At the PW91 level, a (11-20)-oriented film of titanium monosulfide (TiS) (about 11 Å thick, with Te for the outermost S) shows a total magnetic moment per atom of 0.14 μ_B/atom. At the PBE+D3(BJ) level, a two-dimensional crystal of monoclinic InGa2Se2S (Cm) (2 layers) (remark: doubtful) shows an ionisation energy of 5.59 eV. According to DFT (PBE), a neutral La vacancy in hexagonal La2O3 (P-3m1) (under +1% of biaxial strain in the (0001) plane, 30-atom cell, O-rich) has an E_f of 3.39 eV. At the PBEsol+D3 level, P_S in defect chalcopyrite cadmium thiogallate (1 in 20) shows a net spin magnetic moment per cell of 1 μB and a maximum site-projected spin moment of 0.692 μB. At the PET-OMat-S (machine-learned potential) level, a (001)-oriented monoclinic Mo3Ge2Si4 surface (C2/m) (12.4 Å film) shows a surface energy per unit area of 1.65 J m-2. According to PET-MAD-S 1.6+D3(BJ) (machine-learned potential), InGa3O6 (R3) has a volume per atom of 10.3 A^3/atom. According to DFT (PBEsol), W_Zr (site 2 of 2) in rhombohedral HfZr3N4 (R-3m) (1 in 12) has a substitution energy E_sub of 3.81 eV. At the DFT (PBEsol) level, a (001)-oriented monoclinic Na5Cl3Br2 surface (C2/m) (12.8 Å film) shows a surface energy per unit area of 0.22 J m-2.